First-principles data

PBE+U predicts that Li2FeCr3O8 [Cc] has an a-axis lattice constant of 5.869 Å, a lattice parameter b of 10.16 Å, a c-axis lattice parameter of 9.534 Å and an angle between the a and c axes of the conventional cell of 90.70 degrees.

CHGNet 0.3.0 (machine-learned potential) gives Nb₂Ti₃HfN₆ [P3m1, #156] (2 GPa) an average volume per atom of 10.3 Å³ per atom.

DFT (PBE) gives Mg2GeZn2O5 [R3m] a directionally averaged hole effective mass (harmonic mean) of 3.927 m_0.

DFT (PBE) gives InTlSSe [P4/mmm, #123] (0.5 GPa) an a-axis lattice constant of 4.153 Å, a c-axis lattice parameter of 5.823 Å, a crystal density of 7.114 g/cm3, an average nearest-neighbor distance ⟨dNN⟩ of 2.911 Å, a shortest Tl nearest-neighbour distance of 2.911 Å and a distance from Tl to its farthest first-shell neighbor of 2.937 Å.

TPSS gives ordered W₀.₅Mo₀.₅Si₂ [Cmme, #67] (+2% isotropic strain within the (010) plane) a density of states N(E) averaged over approximately EF ± 0.4 eV of 0.112 states/eV per atom, a strain energy of 16.43 meV/atom and an average in-plane normal stress (+ tensile, − compressive) of 9.629 GPa.

SevenNet-l3i5 (machine-learned potential) predicts that InLiCs₂Br₆ [Fm3̄m, #225] (1.5 GPa) has an average volume per atom of 31.8 Å³ per atom.

PBE+D3(BJ) predicts that Sn₃Ti₂S₁₀ [C2/m, #12] (uniaxially strained by +0.75% along [010]) has an average volume per atom of 21.1 Å³ per atom.

HSE06@PBE gives InGaAlP3 [Imm2] (on the lattice of InGaAlAs3) a calculated lowest direct bandgap of 1.577 eV.

DFT (PBEsol) gives CoVB₂ [I4̄m2, #119] (2.5 GPa) an a-axis lattice constant of 2.947 Å, a c-axis lattice parameter of 15.04 Å, a crystal density of 6.687 g/cm3, an average nearest-neighbor distance ⟨dNN⟩ of 1.953 Å, a shortest Co nearest-neighbour distance of 2.034 Å and a distance from Co to its farthest first-shell neighbor of 2.130 Å.

MACE-MPA-0 (machine-learned potential) gives InCu₂AlO₄ [P3̄m1, #164] (remark: without LO-TO splitting) a highest Γ-point phonon frequency of 711 1/cm.

DFT (PBE) gives Sn₈AuPd [C222, #21] (remark: doubtful) a density of states N(E) averaged over approximately EF ± 0.2 eV of 0.415 states/eV per atom.

PET-OMat-S (machine-learned potential) predicts that PdCuAl4 [P4/mmm] has an arithmetic mean of the Voigt and Reuss shear moduli of 45.04 GPa, a modulus of elasticity (Hill average) of 117.3 GPa, a second-order elastic constant C11 of 176.6 GPa, a second-order elastic constant C12 of 30.65 GPa, a second-order elastic constant C13 of 79.00 GPa and a second-order elastic constant C33 of 164.1 GPa.

revPBE gives NbTaV2O8 [Pm] (+1.5% biaxial strain in the (001) plane, other dimensions held) a density of states N(E) averaged over approximately EF ± 0.4 eV of 0.371 states/eV per atom, a spin polarization P close to the Fermi level of 79.66 % and a maximum spin magnetic moment on a single atom of 1.850 μB.

Measurements on unstrained NbC (NaCl type, Fm-3m) find a band gap of 0 eV (a metal, no gap). DFT (LDA) predicts that NbC [Fm3̄m, #225] (at the lattice parameters of ZrC) has a calculated VBM–CBM gap of 0.00 eV.

SevenNet-0+D3(BJ) (machine-learned potential) gives AlInMgO₄ [Imma, #74] an arithmetic mean of the Voigt and Reuss shear moduli of 66.08 GPa and a modulus of elasticity (Hill average) of 173.5 GPa.

EAM (force field) gives Cu₆MoZr [Pmm2, #25] (remark: without LO-TO splitting) a highest Γ-point phonon frequency of 278 1/cm.

PBE+D3(BJ) predicts that MoN [I4/mmm, #139] has a density of states N(E) averaged over approximately EF ± 0.2 eV of 0.477 states/eV per atom and an energy per atom referenced to the P63mc structure of 324.0 meV/atom.

WC predicts that MgCd2Zn2S5 [R3m] (at 4 GPa) has an average volume per atom of 21.2 Å³ per atom.

GW (G0W0@PBE) predicts that AlIn₂As₃ [P3m1, #156] has a calculated lowest direct bandgap of 0.820 eV.

DFT (PBEsol) predicts that ordered Mg₀.₅Zn₀.₅O [P3m1, #156] has a directionally averaged hole effective mass (harmonic mean) of 0.982 m_0.

PBE0 gives ordered Sc₀.₅Ga₀.₅N [P4/mmm, #123] a calculated VBM–CBM gap of 1.34 eV.

PET-MAD-S 1.6 (machine-learned potential) gives MoHfN₂ [P3̄m1, #164] a second-order elastic constant C44 of 204.1 GPa, a VRH Poisson's ratio of 0.261, a polycrystalline longitudinal sound velocity of 6.420 km s⁻¹, a polycrystalline transverse sound velocity of 3.653 km s⁻¹ and an elastic Debye temperature θD of 542.4 K.

MACE-MPA-0+D3(BJ) (machine-learned potential) gives ordered Zr₀.₇₅Hf₀.₂₅O₂ [Amm2, #38] (-1.5% isotropic strain within the (001) plane) an average volume per atom of 11.2 Å³ per atom.

PET-OMat-S (machine-learned potential) predicts that In₂Zr₃Sr₃N₂ [P4̄m2, #115] has an average volume per atom of 23.0 Å³ per atom.